| formula | space group | theory | result |
|---|---|---|---|
| Na3UTe4 | P2/c | r²SCAN+rVV10 | electron effective mass at 3° from the c axis 4.9 m₀ |
| FrYS2 | R-3m | r²SCAN+rVV10 | electron mass m* in the basal (ab) plane 0.43 m₀; effective mass of electrons along the crystallographic c axis 0.55 m₀ |
| Co3Sn(PO4)4 | Pm | r²SCAN+U | effective electron mass in the b direction 16 m₀; conduction-band effective mass along a 19 m₀ |
| LiSr2NTe | P4/mmm | r2SCAN | electron mass m* in the basal (ab) plane 0.30 m₀; effective mass of electrons along the crystallographic c axis 0.27 m₀ |
| KLi2Sb3S6 | C2/m | r2SCAN | effective electron mass in the b direction 0.19 m₀; electron effective mass m_e* at 20° from the (001) normal 0.56 m₀; electron effective mass along a direction 4° from [10−1] 2.7 m₀ |
| RbBa(BF4)F2 | P1 | r2SCAN | electron effective mass m_e* at 11° from the (001) normal 0.57 m₀; electron effective mass along a direction 7° from [110] 0.63 m₀; electron effective mass along a direction 11° from [1−10] 0.66 m₀ |
| Ba3ZnNb2O9 | P-3m1 | r2SCAN | electron mass m* in the basal (ab) plane 1.0 m₀; effective mass of electrons along the crystallographic c axis 1.8 m₀ |
| C34H28N6O2 | P-1 | r²SCAN+rVV10 | electron effective mass in a direction tilted 8 degrees from the a axis 3.0 m₀; electron effective mass along a direction 10° from [01−1] 7.7 m₀; electron effective mass along a direction 15° from [011] 24 m₀ |
| CsHgPuTe3 | P21/m | r²SCAN+rVV10 | effective electron mass in the b direction 1.1 m₀; effective mass of electrons in the [101] direction 3.4 m₀ |
| Sr4Ta2O9 | P21/c | r2SCAN | electron effective mass in a direction tilted 19 degrees from the a axis 0.92 m₀; effective electron mass in the b direction 1.2 m₀; electron effective mass m_e* at 19° from the (001) normal 1.4 m₀ |
| copper dibromide (CuBr2) | C2/m | r²SCAN+rVV10 | effective electron mass in the b direction 0.71 m₀; conduction-band effective mass along a 1.2 m₀; m_e* (⊥ ab) 30 m₀ |
| RaSr2In6O12 | P-6 | r2SCAN | electron mass m* in the basal (ab) plane 0.27 m₀; effective mass of electrons along the crystallographic c axis 0.23 m₀ |